Simulation summary

Formula; Space group; Theory; Result
RbZnScBr6; P312; r²SCAN+rVV10; "nearest neighbours (Zn–Br) 2.61 Å; nearest neighbours (Sc–Br) 2.65 Å; nearest neighbours (Rb–Br) 3.37 Å"
SrPt2Sn2; C2/m, no. 12; r²SCAN; "nearest neighbours (Pt–Sn) 2.67 Å; nearest neighbours (Sr–Pt) 3.27 Å"
MoCo4Pt; F-43m, no. 216; r²SCAN; "nearest neighbours (Co–Co) 2.34 Å; nearest neighbours (Co–Pt) 2.76 Å; nearest neighbours (Mo–Co) 2.76 Å"
Ca2RhGa3; R-3m, no. 166; r²SCAN; "nearest neighbours (Rh–Ga) 2.71 Å; nearest neighbours (Ca–Ga) 3.15 Å"